Computed values

| Formula | Space group | Case | Theory | Remark | Result |
|---|---|---|---|---|---|
| 4H-silicon carbide | - | substitutional P impurity at the Si site adjacent to H at an interstitial site, 4H polytype, charge 0, Cs symmetry, local vibrational mode: the 3rd highest of 5 | PBEsol at r2SCAN's lattice | - | harmonic wavenumber 1316 cm^-1 |
| reaction dmbd* → CH3C(CH)C(CH2)CH3* + H* on Ru(0001) | - | dmbd: 2,3-dimethylbutadiene | rev-vdW-DF2 | not checked against measurements | reaction energy relative to isolated adsorbed species, without coadsorbate interactions -0.42 eV |
| gas-phase reaction Ti(OEt)4 → Ti(OH)(OEt)3 + C2H4 | - | - | ωB97M-V//PBE0-D3(BJ) | not checked against measurements | one-step activation enthalpy at 298 K 262.2 kJ mol⁻¹; Gibbs free energy of activation at 298 K and 1 bar (one step) 263 kJ mol⁻¹; Gibbs free energy of activation at 500 K and 1 bar (one step) 263 kJ mol⁻¹; Gibbs free energy of activation at 700 K and 1 bar (one step) 263 kJ mol⁻¹ |
| half-reaction [Ir(OH)3(H2O)3]⁺(aq) + e⁻ → [Ir(OH)3(H2O)3](aq) | - | - | PBE0-D3(BJ)/SMD//B3LYP-D4 with 12 explicit outer waters | the method's mean absolute error on like measurements is 0.19 V | standard-state reduction potential referenced to SHE 0.68 V |
| short-circuited NiSi2(001)/AlN(0001)/NiSi2(001) capacitor with a wurtzite film and Ni-terminated electrodes | - | 8 cation monolayers, fluorite-structured NiSi2 epitaxially strained to the film, atomically sharp interfaces, single domain | RPBE on r2SCAN+rVV10 geometries | the same calculation in r2SCAN+rVV10 missed its lab check; an electrode reconstructed; includes any change in the interface's bonding | ΔΦB for electrons (P away from electrode − P toward electrode) 0.68 eV |
| N on O's site in a stack of monoclinic ZrO2(010) between TiN(001) electrodes with 5.5 more O per nm² | - | 0.7 Å from the electrode's outer plane at interface 1, at a site bonded to 1 Ti + 2 Zr, 9.2×10¹³ per cm² | LAK | one site in one model; the defect moves or rebonds away from this site; includes another atom's leaving its site | Bader electrons gained by the electrode from the defect 0.11; net atomic charge of N from Bader analysis -1.00 e |
| the reaction H2* + F* → HF* + H* on Si/Ti-terminated C54-TiSi2(131) (axes a < b < c) | - | - | harmonic transition-state theory on RPBE//rev-vdW-DF2 | - | 200 °C forward rate constant per site at unit coverages, log10(k/s⁻¹) -4.3; 300 °C forward rate constant per site at unit coverages, log10(k/s⁻¹) -1.5; 400 °C forward rate constant per site at unit coverages, log10(k/s⁻¹) 0.4; log10 of the site-normalized backward rate constant in s⁻¹ at unit coverages, 300 °C 11.2 |
| 2H-WSe2 | P63/mmc | B on W's site, in the growth that favours it most, with chemical potentials relative to the elements of -0.44 eV for B and -1.77 eV for W | r2SCAN+rVV10 with HSE06 band edges | not checked against measurements | defect formation energy at the valence band maximum (q = +1) 3.55 eV; defect formation energy at the valence band maximum (q = 0) 3.54 eV; defect formation energy at the valence band maximum (q = -1) 4.16 eV; defect formation energy at the valence band maximum (q = -2) 5.22 eV; defect formation energy at the valence band maximum (q = -3) 6.86 eV; defect formation energy E^f for a mid-gap Fermi level 3.41 eV |
| NH2-terminated α-cristobalite SiO2(101) (4.9 NH2/nm²) | - | band of the rock of NH2 bonded to Si (mixed with the motion of the slab's own bonds; Si-N stretch of NH2 bonded to Si; 9 modes per cell), computational cell 1.6 nm² in area | r2SCAN+rVV10 | not checked against measurements; one of several forms of this termination | absolute IR intensity A per cell (E-field perpendicular to the surface) 430 km/mol |
| Si-O bond-breaking step in wet etching of SiO2 (modeled by the Si(OSiH3)2(OCH3)-OSiH3 cluster) by liquid water | - | neat H₂O, associative path, 3 added explicit H₂O | ωB97M-V/C-PCM//B3LYP-D4 | this method missed its lab check | Δ‡G at 25 °C (greatest increase from the reactants or any preceding local minimum) 91.8 kJ mol⁻¹; log10 of the pseudo-first-order Eyring rate constant per bond in s⁻¹ at 25 °C in pure water -3.3 |
| MgCl2(10-14) | - | reaction Mg(PMe3)* + 2 Cl* → Mg vacancy + MgCl2(PMe3)(g) at a top Mg atom (originally bonded to 5 Cl), 1.56 nm² cell | RPBE//r2SCAN+rVV10 | not checked against measurements | desorption energy of the volatile etch product 1.54 eV |
| a free-standing (-101) film of 8 cation layers cut from monoclinic (P21/c) Hf0.5Zr0.5O2 | - | Hf and Zr in alternate planes, at +1.5% biaxial strain, bare | one-shot HSE06 on r2SCAN+rVV10 orbitals and geometries | not checked against measurements | surface energy σ (mean of both faces, relative to the equally strained crystal) 1.34 J/m2; energy with respect to strain-free monoclinic bulk (P21/c) 401.9 meV per cation; relative energy of the identically strained bulk counterpart (unstrained monoclinic P21/c bulk taken as zero) 23.8 meV per cation |
| clean copper (111) surface | - | ordered monolayer of the phosphonic acid C12H27O3P (R-PO(OH)2 → RPO3H* + ½ H2, R = dodecyl), molecular coverage 3.64 nm⁻², 1 per periodic cell | rev-vdW-DF2 | not checked against measurements | monolayer formation energy per molecule from the uncoated substrate and the vapor (negative values favorable) -2.23 eV; areal reaction energy ΔE/A (uncoated surface and gas as reference, ΔE < 0 favorable) -8.1 eV/nm²; substrate work function before coating 5.07 eV |
| clean TiN (100) facet | - | tricarbonyl(1,3-cyclohexadiene)ruthenium adsorbed on a full inhibitor layer of acetic acid (bound by AcOH → C2H3O2* + ½ H2; 5.6 per nm²), 1.78 nm² of surface per supercell | r2SCAN+rVV10 | not checked against measurements; its electronic state is in doubt | adsorption energy of the intact molecule, negative when bound -0.43 eV |
| β-Si3N4(0001) with 6.0 NH2 and 6.0 NH per nm² | - | reaction N-H* + SiH4 → N-SiH3* + H2 (first ligand exchange), 1.50 nm² cell | transition-state theory on ωB97M-V//r2SCAN+rVV10 | r2SCAN+rVV10 missed its lab check on barriers | log10 of the rate coefficient in s⁻¹ for crossing the barrier out of the adsorbed state at 300 °C -1.7; log10 of the rate coefficient in s⁻¹ for crossing the barrier out of the adsorbed state at 400 °C 0.2 |
| amorphous 4:1:1 indium-gallium-zinc oxide | - | Ga atom (with a share of the trapped electrons; neighbours O at 1.90, 1.92 and 1.97 Å; nearest metal Ga at 2.80 Å; 1.55 Å from the defect) at an O vacancy (charge 0; the missing O was bonded to 2 In and 2 Ga; nearest metals Ga at 1.5 Å, Ga at 1.7 Å, In at 2.3 Å, In at 2.4 Å and Ga at 3.4 Å) | HSE06 ΔSCF on r2SCAN geometries | not checked against measurements; a learned potential made the glass; the structure isn't a minimum in HSE06 | Ga 2p core-level binding energy shift relative to the Ga average in the defect-free film -0.23 eV |
| β-gallium(III) oxide | - | H at an interstitial site, charge state +1 | GGA-PBEsol | - | hydrogen–oxygen distance for the 2 closest oxygen neighbors 1.21 Å; hydrogen–gallium distance for the 4 closest gallium neighbors 2.43 Å |
| amorphous InGaZnO4 of low density (5.53 g/cm³) | - | O atom (bonded to 2 Ga and 1 Zn; 2.87 Å from the defect) at an O vacancy holding one H (charge -1; as H on metal; the missing O was bonded to 1 In and 2 Ga; nearest metals Ga at 1.6 Å, In at 2.3 Å, Ga at 2.6 Å, Zn at 3.5 Å and Ga at 3.5 Å) | r²SCAN | such values missed their lab check; a learned potential made the glass; metals trap two of the electrons, and in HSE06 such forms are almost never as stable as charge +1; includes a lasting rearrangement of the glass | ¹⁷O NMR quadrupolar coupling parameter C_Q 5.27 MHz; asymmetry ηQ of the quadrupole coupling tensor 0.29 |
| reactant complex of the gas-phase protolysis Ir(MeCp)(chd) + HCl → Ir(chd)Cl + MeCpH | - | singlet; MeCpH: 1-methylcyclopentadiene, chd: 1,3-cyclohexadiene | r2SCAN-D4//ωB97X-D3(BJ) | not checked against measurements | H − H(separated reactants) at 298 K -29.1 kJ mol⁻¹ |
| an O vacancy near the interface of amorphous HfO2 on amorphous In2O3 | - | 0.6 Å into the amorphous In2O3 from interface 1, total charge 0, reaction: the O vacancy + H2 → 2 H on its cations | r2SCAN+rVV10 | one path at one site in one model; not checked against measurements | energy of the reaction-path starting point relative to the neutral site and H2 at infinite separation 0.49 eV; energy of the transition state with respect to the neutral site plus free H2 1.61 eV; EFS relative to neutral site + H2(g) 0.60 eV |
| zircon-type hafnium orthosilicate | - | substitutional F impurity at the O site, charge state +1 | r²SCAN | - | Bader effective charge of an individual Si atom at a distance of 1.7 Å from the defect center 3.19 e; Bader effective charge of an individual Hf atom at a distance of 2.3 Å from the defect center 2.73 e; Bader effective charge of an individual O atom at a distance of 2.4 Å from the defect center -1.49 e; Bader effective charge of an individual Hf atom at a distance of 2.5 Å from the defect center 2.74 e; Bader effective charge of an individual O atom at a distance of 2.5 Å from the defect center -1.49 e; mean QTAIM charge q(O) of 4 atoms 2.7 Å from the centre of the defect -1.48 e |
| monoclinic HfO2(-111) slab with a hydroxylated surface, OH densities 2.3 per nm² (terminal) and 2.3 per nm² (bridging) | - | etch step *Hf + *OH + HCl(g) → *Hf-Cl + H2O(g) (HCl turning OH into H2O), periodic surface cell, 1.31 nm² in area | RPBE//r2SCAN+rVV10 | not checked against measurements; other bonds change too | reaction energy ΔE = E(separated products) − E(separated reactants) 1.40 eV; reaction energy from the separated reactants to the adsorbed products, before desorption -0.65 eV |
| amorphous SiO2 sandwiched between W(110) electrodes with 1.8 additional O atoms/nm² | - | O atom (bonded to 1 Si at 1.67 Å and 1 W at 1.91 Å with an angle of 103°; 2.1 Å into the amorphous SiO2 from the electrode's outer plane) in a stack | r2SCAN ΔSCF | atoms' shifts narrowly missed their lab check; one small model of the interface; the stack has a lower, rebuilt form; the shift's zero is unsure by a few tenths of an eV | O 1s binding energy shift relative to the average in amorphous SiO2 at 3 to 5.5 Å from the metal -2.55 eV |
| dititanium nitride | P42/mnm, No. 136 | Li diffusion by exchange with a vacancy, substituting for Ti, as a complex with a vacant Ti site | r²SCAN | - | μ(Li) in the lowest-energy state 0.0 μB; defect relaxation volume in the ground state -4.0 Å3; shortest Li-N distance in the lowest-energy state 2.04 Å |
| adsorbed palladium cluster of 2 atoms on the clean W-terminated WC(0001) surface | - | most favorable adsorption geometry found, cluster unreacted with the surface | GGA-PBEsol | the same calculation in r2SCAN+rVV10 missed its lab check | island binding energy per atom with respect to well-separated adatoms (> 0 if bound) 0.04 eV; single-atom removal energy, referenced to an isolated adatom on the surface 0.09 eV; formation energy per atom with respect to bulk metal -0.50 eV; average energy per atom needed to remove all atoms of the cluster from the surface to vacuum as free atoms 4.95 eV |
| Si–Cl hydrolysis of SiCl3-Cl (aqueous, HF-assisted) | - | associative pathway, 3 additional explicit waters, etchant concentration 1 mol/L | PBE0-D3(BJ)/SMD//B3LYP-D4 | this method missed its lab check; the change with temperature is unreliable | log10 of the pseudo-first-order Eyring rate constant per bond in s⁻¹ at 80 °C and 1 mol/L etchant 2.1 |
| aqueous cleavage of the Si-H bond of SiH-H on an edge of a ten-atom cage cut from silicon and capped with H, as on a (100) face (a cluster model of silicon) by HF | - | associative pathway, 3 additional explicit waters, etchant concentration 1 mol/L | ωB97M-V/SMD//B3LYP-D4 | this method missed its lab check | G_rel of the reactant complex (RC) at 25 °C, with the infinitely separated reactants set to zero 28.3 kJ mol⁻¹; Gibbs free energy change for forming the intermediate adduct from the separated reactants at 25 °C 79.4 kJ mol⁻¹; ΔG‡ of TS2 (Si–H scission with H transfer, 25 °C) measured from the separated reactants 79.8 kJ mol⁻¹; relative Gibbs energy of the post-reaction complex (25 °C, separated reactants as zero) -26.9 kJ mol⁻¹ |
| oxygen vacancy (V_O) in amorphous indium gallium zinc oxide with In:Ga:Zn = 2:1:3 | - | average over O sites having 4 In–O bonds | r²SCAN | a learned potential made the glass; not checked against measurements | site energy relative to the O-site mean in charge state +2 -0.01 eV |
| MgIn3 | Pm-3m, No. 221 | r2SCAN-relaxed structure | HSE | - | ballistic-limit conductance per cross-sectional area, current crossing the (001) plane 0.787 ×10¹⁵ S/m²; ballistic-limit conductance per cross-sectional area, current crossing the (110) plane 0.801 ×10¹⁵ S/m²; ballistic-limit conductance per cross-sectional area, current crossing the (111) plane 0.784 ×10¹⁵ S/m² |
| a free-standing (0001) film of 2 cation layers cut from wurtzite (P63mc) ZnO | - | 2×2 cell, with 2 × (OH⁻ added on the positive face and H⁺ added on the negative face) per 36 Å² cell | r2SCAN+rVV10 | not checked against measurements | cation interlayer distance d_1,2, counted from the positive polar face 2.617 Å |
| B2 LaAg | - | r2SCAN-relaxed structure | LAK | the lattice has imaginary phonons at 295 K in one or more functionals | ⟨vF⟩ 6.12 ×10⁵ m/s |
| the gas-phase dissociative ionization e⁻ + GaH2I → GaH2 + I⁺ + 2 e⁻ | - | - | PBE0-D3(BJ)//ωB97X-D3(BJ) | not checked against measurements | thermochemical threshold at 0 K 13.65 eV |